First-principles data

Pd3Ag2Au3 (Immm) by DFT-r2SCAN → imaginary dielectric function ε$_2$ (interband only) at 0.5 eV 45, imaginary dielectric function ε$_2$ (interband only) at 0.75 eV 46, imaginary dielectric function ε$_2$ (interband only) at 1 eV 37, imaginary dielectric function ε$_2$ (interband only) at 1.25 eV 24, imaginary dielectric function ε$_2$ (interband only) at 1.5 eV 20, imaginary dielectric function ε$_2$ (interband only) at 2 eV 15
AlAuTe (C2/m, no. 12) by r2SCAN+rVV10 → CIE L* 71, CIE 1976 a* coordinate 2, CIE b* 0.00, chroma C* 2